BeZn4Se3Te2 [Imm2, No. 44] by hybrid DFT (HSE06) -> computed band gap 2.13 eV
CsOsNO3 [Pnma, No. 62], (010) face, t_film = 10.9 Å by DFT-PBEsol -> surface energy 0.11 J/m²
HfTiN2Se [C2/m, No. 12] by DFT-PBEsol -> formation energy -1.55 eV per atom
Ag2Al2S3Se [C2, No. 5], Sb at the S position (Sb_S) (site 1 of 2), substituted fraction x = 1/12 by DFT (r2SCAN) -> net spin moment of the cell 1 μB, largest spin moment on one atom 0.260 μB
Ti2TaBi, slab model of the (110) surface, ≈12 Å thick, Bi → Sb substitution at the outermost Bi sites by DFT (LDA) -> work function 4.15 eV
IrPt8 [I4/mmm, No. 139], (001) face, t_film = 5.8 Å by optPBE-vdW -> density of states within about 0.2 eV of the Fermi level 1.719 states/eV per atom
Zr4Ag [I4/mmm, No. 139] by hybrid DFT (HSE06) (remark: doubtful: it includes the strain energy of another functional's geometry) -> formation energy 0.00 eV per atom
MgNiSi [P4/nmm], neutral Ni-on-Mg antisite, 48-atom cell by hybrid DFT (HSE06) -> density of states within about 0.4 eV of the Fermi level 0.392 states/eV per atom
Sc6FeCoAg4 [Amm2, No. 38] by DFT (r2SCAN) -> volume 18.2 Å³ per atom
famatinite (Cu3SbS4), Zr at the Sb position (Zr_Sb), substituted fraction x = 1/4 by hybrid DFT (HSE06) (remark: doubtful: it includes the strain energy of another functional's geometry) -> substitution energy -3.41 eV
Sr4CaAl9 [R-3m] by r2SCAN+D3(BJ) -> density of states within about 0.4 eV of the Fermi level 0.410 states/eV per atom
WSi3O8 [C222, No. 21] by CHGNet 0.3.0 (machine-learned potential) -> volume 10.0 Å³ per atom
MgCuAs [P3m1, No. 156], (11-20) face, t_film = 8.2 Å by HSE12s (remark: doubtful: it includes the strain energy of another functional's geometry) -> surface energy 0.59 J/m²
Zr2ZnAl, slab model of the (100) surface, approximately 11 Å in thickness, {110}-oriented with respect to the parent tetragonal axes by vdW-DF2 -> density of states within about 0.2 eV of the Fermi level 0.995 states/eV per atom
LaOAt, neutral vacancy on the At sublattice (V_At) in a sheet, 24 atoms/cell by DFT-PBEsol (remark: doubtful) -> ionization energy 3.27 eV
Pd4AuCu [P4/mmm], (101) surface, 10.7 Å film by hybrid DFT (HSE06) (remark: doubtful: it includes the strain energy of another functional's geometry) -> surface energy 1.44 J/m²